Computed values

BEEF-vdW run on Ba3Cu2O5 in Immm (remark: doubtful: it includes the strain energy of another functional's geometry) finished: formation enthalpy = -1.91 eV atom⁻¹
DFT (r2SCAN) run on Cs2MnBr6 in Fm-3m finished: formation enthalpy = -1.56 eV atom⁻¹
SOGGA run on TiNbCo2Cu in Pmc21 finished: formation enthalpy = -0.14 eV atom⁻¹
DFT (r2SCAN) run on Ca3Hg2As3P in Cm finished: formation enthalpy = -0.83 eV atom⁻¹
r2SCAN+rVV10 run on CaFe2BiO6 in R3 (remark: doubtful: it includes the strain energy of another functional's geometry) finished: formation enthalpy = -1.90 eV atom⁻¹
DFT (LDA) run on ordered ScTe0.5Se0.5 in P63/mmc (remark: doubtful: it includes the strain energy of another functional's geometry) finished: formation enthalpy = -1.58 eV atom⁻¹
SevenNet-l3i5 (machine-learned potential) run on CaBiSbO4 in Cm finished: formation enthalpy = -1.75 eV atom⁻¹
hybrid DFT (HSE06) run on NbWNi2Ge2 in Pmn21 finished: formation enthalpy = -0.33 eV atom⁻¹